First-principles data

At the AM05 level, BaO₈V₂Zr (P3̄m1, #164) (remark: doubtful: it includes the strain energy of another functional's geometry) shows an E_f of -2.93 eV/atom.
According to HSE06+D3(BJ), C18H8N4O2 (C2/m) (remark: doubtful: it includes the strain energy of another functional's geometry) has an E_f of -0.02 eV/atom.
According to TPSS, Cd₂MgO₆W (P2₁/c, #14) (remark: doubtful: it includes the strain energy of another functional's geometry) has an E_f of -1.86 eV/atom.
At the DFT-r2SCAN level, CaLaSe₂ (P4/mmm, #123) shows an E_f of -2.24 eV/atom.
According to OFR2, La₂Pt₃Sn₄Zn (P4̄m2, #115) (remark: doubtful: it includes the strain energy of another functional's geometry) has an E_f of -0.86 eV/atom.
At the HSE06+D3(BJ) level, Al₂S₂Se₃Zn₂ (P3̄m1, #164) (remark: doubtful: it includes the strain energy of another functional's geometry) shows an E_f of -0.91 eV/atom.
According to SevenNet-l3i5 (machine-learned potential), CuNi₂PdSn₄ (P3̄m1, #164) has an E_f of -0.26 eV/atom.
At the DFT-r2SCAN level, CoPtRh₆ (P4/mmm, #123) shows an E_f of 0.01 eV/atom.
According to DFT-r2SCAN, CaPt4Ag (F-43m) has an E_f of -0.60 eV/atom.
At the WC level, Mn₅Ru (Amm2, #38) (remark: doubtful: it includes the strain energy of another functional's geometry) shows an E_f of 0.00 eV/atom.
At the DFT (LDA) level, AgAu₆Fe₂ (C2/m, #12) (remark: doubtful: it includes the strain energy of another functional's geometry) shows an E_f of 0.15 eV/atom.
At the DFT-PBEsol level, Al₆As₃GaN₄ (R3m, #160) shows an E_f of -0.52 eV/atom.
According to BEEF-vdW, α-WB (I41/amd) (remark: doubtful: it includes the strain energy of another functional's geometry) has an E_f of -0.37 eV/atom. Measurements on WB (I41/amd) find a formation enthalpy of -17 kcal/mol, or -0.369 eV/atom (298 K).
At the DFT (LDA) level, O₄PtTi (Cmmm, #65) (remark: doubtful: it includes the strain energy of another functional's geometry) shows an E_f of -2.12 eV/atom.
According to DFT (LDA), CGaMnV (P3̄m1, #164) has an E_f of -0.38 eV/atom.
At the SevenNet-0 (machine-learned potential) level, ordered K₁.₅Na₀.₅AuSb (Pm, #6) shows an E_f of -0.51 eV/atom.